crystal, system, functional, remark, result
bare (-111) surface of monoclinic ZrO2, "surface Zr atom (bonded to 6 O, and to Cl of the adsorbate; 0.9 Å below the adsorbate-free surface's top heavy atom) beside the adsorbed product of the step MoO2Cl2 → MoO2Cl* + Cl*, coverage 0.75 per nm²", HSE06 ΔSCF on r²SCAN+rVV10 geometries, "its lab check passed, but had no case like this; its calibration, in a metal, may not carry over; the product may have lower forms; less sure for a transition metal in a compound", "Zr 3d5/2 binding energy (referenced to the vacuum level of the adsorbate-free surface, calibrated to one measured line) 187.20 eV"
gaseous methoxo(methyl)bis(methylcyclopentadienyl)zirconium (Zr(MeCp)2Me(OMe)), "Zr atom (bonded to O and 11 C), isolated molecule", r²SCAN ΔSCF on r²SCAN+rVV10 geometries, "its lab check passed, but lacked some of these elements; its calibration, in a metal, may not carry over; less sure for a transition metal in a compound", "Zr 3d5/2 binding energy (referenced to the vacuum level, calibrated to one measured line) 185.80 eV"
amorphous InGaZnO4 surface with OH at an areal density of 6.9 nm⁻², "Zr atom (in C8H25N4Zr; bonded to 4 N, and to 2 O of the surface) of reacted Zr(NMe2)4 (turned into C8H25N4Zr (with H from the slab, on Ga and O)), coverage 0.86 per nm²", r²SCAN ΔSCF on r²SCAN+rVV10 geometries, "its lab check passed, but had no case like this; one small patch, and a learned potential made the glass; the surface is metastable, as it has a lower form; its calibration, in a metal, may not carry over; other products may be lower; less sure for a transition metal in a compound", "Zr 3d5/2 binding energy (referenced to the vacuum level of the adsorbate-free surface, calibrated to one measured line) 185.57 eV"
hydroxyl-covered (0001) face of alpha-Al2O3 bearing 15.3 bridged OH groups per square nanometre, "Zr atom (bonded to 4 Cl, and to 3 O of the surface) of intact adsorbed ZrCl4, coverage 0.73 per nm²", r²SCAN ΔSCF on r²SCAN+rVV10 geometries, "its lab check passed, but had no case like this; its calibration, in a metal, may not carry over; less sure for a transition metal in a compound", "Zr 3d5/2 binding energy (referenced to the vacuum level of the adsorbate-free surface, calibrated to one measured line) 186.49 eV"
amorphous SiO2 bearing 4.1 silicon-bound CH3 groups per square nanometer, "Zr atom (in a molecule with no bond to the surface; bonded to 3 N and 5 C) of intact adsorbed ZrCp(NMe2)3, coverage 0.69 per nm²", PBEsol ΔSCF on r²SCAN+rVV10 geometries, "its lab check passed, but had no case like this; one small patch, and a learned potential made the glass; its calibration, in a metal, may not carry over; less sure for a transition metal in a compound", "Zr 3d5/2 binding energy (referenced to the vacuum level of the adsorbate-free surface, calibrated to one measured line) 184.46 eV"
Mo(110) with half a monolayer of O adsorbed at three-fold hollows in a (2×1) pattern, "Zr atom (in C9H17N2Zr; bonded to 2 N and 5 C, and to 2 O of the surface) of reacted ZrCp(NMe2)3 (split into C9H17N2Zr (on Mo and O) and C2H6N (on Mo)), coverage 0.89 per nm²", r²SCAN ΔSCF on r²SCAN+rVV10 geometries, "its lab check passed, but had no case like this; its calibration, in a metal, may not carry over; other products may be lower; less sure for a transition metal in a compound", "EB(Zr 3d5/2) (EF = 0, calibrated to one experimental line) 180.93 eV"
amorphous HfO2 surface with OH at an areal density of 6.7 nm⁻², "Zr atom (bonded to 4 Cl, and to 2 O of the surface) of intact adsorbed ZrCl4, coverage 0.84 per nm²", HSE06 ΔSCF on r²SCAN+rVV10 geometries, "its lab check passed, but had no case like this; one small patch, and a learned potential made the glass; its calibration, in a metal, may not carry over; a bond of the surface opens; less sure for a transition metal in a compound", "Zr 3d5/2 binding energy (referenced to the vacuum level of the adsorbate-free surface, calibrated to one measured line) 186.80 eV"
Ru(0001)-(2×2) with 0.25 ML of O in hcp sites, "Zr atom (bonded to 4 Cl, and to O and Ru of the surface) of intact adsorbed ZrCl4, coverage 0.99 per nm²", RPBE ΔSCF on r²SCAN+rVV10 geometries, "its lab check passed, but had no case like this; its calibration, in a metal, may not carry over; less sure for a transition metal in a compound", "EB(Zr 3d5/2) (EF = 0, calibrated to one experimental line) 180.74 eV"